compound  symmetry  method  result
RuBiO5  #1  r²SCAN+rVV10  elastic constant (C44) 19.4 GPa; elastic constant (C55) 10.5 GPa; elastic constant (C66) 9.8 GPa; elastic constant (C14) -1.7 GPa; elastic constant (C15) 4.7 GPa; elastic constant (C16) 15.2 GPa
CeNi4Si  Cmmm  r²SCAN  elastic constant (C11) 251 GPa; elastic constant (C12) 114 GPa; elastic constant (C13) 123 GPa; elastic constant (C22) 250 GPa; elastic constant (C23) 129 GPa; elastic constant (C33) 293 GPa
Ag2AuSbS4  Pmn21  r²SCAN  elastic constant (C44) 10.7 GPa; elastic constant (C55) 2.8 GPa; elastic constant (C66) 6.2 GPa
PdCo8  #139  r²SCAN  elastic constant (C11) 352 GPa; elastic constant (C12) 70.2 GPa; elastic constant (C13) 168 GPa; elastic constant (C33) 279 GPa; elastic constant (C44) 143 GPa; elastic constant (C66) 56.7 GPa
MnP4O11  #14  r²SCAN+U  elastic constant (C44) 29.2 GPa; elastic constant (C55) 26.6 GPa; elastic constant (C66) 31.5 GPa; elastic constant (C15) 3.8 GPa; elastic constant (C25) 8.6 GPa; elastic constant (C35) 17.1 GPa
Sr6GaN2  C2/m  r²SCAN+rVV10  elastic constant (C11) 52.2 GPa; elastic constant (C12) 19.6 GPa; elastic constant (C13) 22.7 GPa; elastic constant (C22) 59.1 GPa; elastic constant (C23) 15.4 GPa; elastic constant (C33) 49.6 GPa
AgMgBa2  #63  r²SCAN  elastic constant (C44) 10.6 GPa; elastic constant (C55) -0.1 GPa; elastic constant (C66) 6.1 GPa
Ga2In2Ca3  #12  r²SCAN  elastic constant (C11) 82.9 GPa; elastic constant (C12) 21.7 GPa; elastic constant (C13) 26.6 GPa; elastic constant (C22) 77.8 GPa; elastic constant (C23) 21.8 GPa; elastic constant (C33) 85.3 GPa